First-principles data

Crystal; Symmetry; System; Theory; E(ε) − E(0) [meV per atom]; Average in-plane stress (σ_xx + σ_yy)/2 (tensile > 0) [GPa]
Li₂RhPtGa₄; #166; biaxial ε_∥ = -1%, (0001) plane; CHGNet 0.3.0 (machine-learned potential); 0.576; -0.600